{"formula": "SiHOH on tetragonal MoSi2(112) with Si termination", "xc": "rev-vdW-DF2", "shortest bond from adsorbate Si to surface Si [Å]": 2.30, "shortest bond from adsorbate Si to surface Mo [Å]": 2.59, "O-H bond length within the adsorbate [Å]": 0.98, "O-Si bond length within the adsorbate [Å]": 1.66, "Si-H bond length within the adsorbate [Å]": 1.49}